DFT results

Within GGA-PBEsol, ordered RbAuSe$_{0.25}$S$_{0.75}$ [Imm2, orthorhombic] is found to have a bulk modulus of 15 GPa.

LaRh$_{2}$GaGe [I4mm, tetragonal] was studied in PET-OMAD-S (machine-learned potential), where its bulk modulus equals 111 GPa.

PtPdCo3Ni [R3m] was studied in PET-OMat-S (machine-learned potential), where its bulk modulus equals 177 GPa.

Within PET-OMAD-S (machine-learned potential), Ti$_{3}$Ta$_{3}$C$_{4}$Si$_{2}$ [P3m1, trigonal] is found to have a bulk modulus of 204 GPa.

CaSi$_{2}$ [P4$_{3}$32, cubic] was studied in r²SCAN, where its bulk modulus equals 69 GPa.

ordered Ca$_{0.5}$Sr$_{0.5}$Se$_{0.5}$Te$_{0.5}$ [R3m, rhombohedral] was studied in PET-MAD-S 1.6 (machine-learned potential), where its bulk modulus equals 42 GPa.

SrYF$_{5}$ [P$\bar{1}$, triclinic] was studied in GGA-PBEsol, where its bulk modulus equals 49 GPa.

antiperovskite K$_{3}$AuO was studied in GGA-PBEsol, where its bulk modulus equals 21 GPa.

ordered NbNiSi$_{0.25}$Ge$_{0.75}$ [I4mm, tetragonal] was studied in MACE-MPA-0 (machine-learned potential), where its bulk modulus equals 187 GPa.

Within DFT-LDA, Y$_{6}$Pb$_{3}$O$_{2}$ [I4/mmm, tetragonal] is found to have a bulk modulus of 83 GPa.

Sc$_{2}$Pd$_{2}$LiAu [Amm2, orthorhombic] was studied in PET-MAD-S 1.6 (machine-learned potential), where its bulk modulus equals 92 GPa.

Within PET-OMat-S (machine-learned potential), Ru3CoNi2 [Pmmm] is found to have a bulk modulus of 240 GPa.

Ta$_{4}$RuCo [I422, tetragonal] was studied in HSE, where its bulk modulus equals 239 GPa.

Within PET-OMAD-S (machine-learned potential), ZnAl$_{2}$Se$_{3}$Te [P1, triclinic] is found to have a bulk modulus of 39 GPa.

Within MACE-MPA-0 (machine-learned potential), Y$_{2}$In$_{2}$GaN$_{5}$ [R$\bar{3}$m, rhombohedral] is found to have a bulk modulus of 152 GPa.

Within GGA-PBEsol, Ti2TaNbC4 [P2/m] is found to have a bulk modulus of 298 GPa.

TiIrCoGe [I$\bar{4}$m2, tetragonal] was studied in SG4, where its bulk modulus equals 237 GPa.

Within GGA-PBEsol, ordered Hg$_{0.25}$Zn$_{0.75}$Te$_{0.25}$Se$_{0.75}$ [Pm, monoclinic] is found to have a bulk modulus of 57 GPa.

GaAlS2Se [Cm] was studied in SG4, where its bulk modulus equals 32 GPa.

Within PET-MAD-S 1.6 (machine-learned potential), Na$_{2}$GaI$_{3}$ [Immm, orthorhombic] is found to have a bulk modulus of 17 GPa.

CdHg4Zn3S8 [P3m1] was studied in GGA-PBEsol, where its bulk modulus equals 64 GPa.

Within DFT-LDA, TiAu$_{3}$ [Pm$\bar{3}$m, cubic] is found to have a bulk modulus of 175 GPa.

Within GGA-PBEsol, InGa$_{4}$BP$_{6}$ [P3m1, trigonal] is found to have a bulk modulus of 87 GPa.

Within PET-OMat-S (machine-learned potential), Ru$_{4}$NiAl$_{5}$ [P4/mmm, tetragonal] is found to have a bulk modulus of 185 GPa.